Computed values

With rSCAN, we obtain for Se₂Sn₃Te (P-3m1, trigonal) a lowest optical phonon at the zone centre (negative if imaginary) of -48.14 cm⁻¹.

With PBE, we obtain for Hf4Zr3Mn (Pmm2) a lattice constant a of 3.184 Å, a lattice constant b of 9.947 Å, a lattice constant c of 5.496 Å, a density of 9.947 g/cm³, a mean distance to the nearest neighbour of 3.019 Å and a shortest distance from Hf to its first shell of neighbours of 2.939 Å.